Simulation summary

compound & symmetry & theory & remark & hole mass (harmonic mean over directions) [m_e] \\
\hline
NaH & Fm-3m & PBEsol & - & 1.393 \\
BaPbZr$_2$O$_6$ & P4mm & PBEsol+U & doubtful & 1.701 \\